DFT results

crystal  symmetry  case  functional  slip vector length [Å]
MoSi2  I4/mmm  1/2[1-11](110) slip, between atomic planes 2.26 Å apart  r2SCAN meta-GGA  4.518
Cu  Fm-3m  1/6[11-2](111) slip, under 3% compressive strain along the plane's normal, counting the work against that constant stress  r2SCAN meta-GGA  1.460
ZnS  P6_3mc  1/3[-12-10](10-10) slip, between atomic planes 1.10 Å apart, between its closer planes  r2SCAN meta-GGA  3.807
Cu3Ge  Pmmn  slip along [010] on the (201) plane, between atomic planes 1.47 Å apart, axes b < c < a  r2SCAN meta-GGA  4.170
ZnSe  F-43m  1/2[1-10](111) slip, in the shuffle set, under 3% compressive strain along the plane's normal, counting the work against that constant stress  r2SCAN meta-GGA  4.007
Rh  Fm-3m  1/2[1-10](110) slip  r2SCAN meta-GGA  2.688
Be  P63/mmc  slip by 1/3[-1-123] on (11-22)  r2SCAN meta-GGA  4.226
BeSe  F-43m  1/6[11-2](111) slip, in the glide set, beside an intrinsic fault, as in twinning  r2SCAN meta-GGA  2.108
Os  P6_3/mmc  1/3[2-1-10](0001) slip  r2SCAN meta-GGA  2.738
CdSe  F-43m  1/2[110](001) slip, between atomic planes 1.53 Å apart  r2SCAN meta-GGA  4.337
Al3Sc  Pm-3m  1/6[11-2](111) slip, between atomic planes 2.38 Å apart, under 2% compressive biaxial strain in the plane  r2SCAN meta-GGA  1.635
RuAl  Pm-3m  1/2[1-11](110) slip, under 3% compressive strain along the plane's normal, counting the work against that constant stress  r2SCAN meta-GGA  2.584
BeO  P6_3mc  1/3[1-100](0001) slip, in the glide set, under 3% compressive strain along the plane's normal, counting the work against that constant stress  r2SCAN meta-GGA  1.554
PdSi  Pnma  slip along [001] on the (010) plane, between atomic planes 1.72 Å apart, axes b < a < c  r2SCAN meta-GGA  6.138
Hf  P6_3/mmc  1/3[1-100](0001) slip, under 2% tensile biaxial strain in the plane  r2SCAN meta-GGA  1.884
Ag3Sn  Pmmn  slip along [010] on the (001) plane, between atomic planes 1.70 Å apart, axes b < c < a  r2SCAN meta-GGA  4.806